| Formula | Space group | Functional | Bulk modulus B0 [GPa] |
|---|---|---|---|
| NaPdH2 | P4/mmm | r2SCAN | 58 |